The reaction RuCpEt(CO)2 → Ru(C5H5)Et(CO)* + CO* (RuCpEt(CO)2 = dicarbonyl(cyclopentadienyl)(ethyl)ruthenium) at a full inhibitor layer of bis(dimethylamino)dimethylsilane (bound by SiMe2(NMe2)2 → SiC6H17N2* + ½ H2; 1.9 per nm²), less one molecule per cell, on clean ruthenium (0001) surface (1.57 nm² supercell) was studied in r²SCAN+rVV10 (remark: an unconfirmed saddle), where its reacting Ru-C distance at the transition state (shorter of two) equals 1.85 Å and its reacting Ru-C distance at the transition state (longer of two) equals 2.55 Å.
The reaction Ru(tmm)(CO)3 → Ru(tmm)(CO)2* + CO* (Ru(tmm)(CO)3 = tricarbonyl(trimethylenemethane)ruthenium) at a full inhibitor layer of acetylacetone (enol) (bound by Hacac → C5H7O2* + ½ H2; 2.7 per nm²) on clean copper (111) surface (1.48 nm² supercell) was studied in r²SCAN+rVV10 (remark: the inhibitors move aside, over an unknown barrier), where its reacting Ru-C distance at the transition state equals 2.48 Å, its reacting Ru-Cu distance at the transition state equals 2.80 Å and its reacting C-Cu distance at the transition state equals 1.91 Å.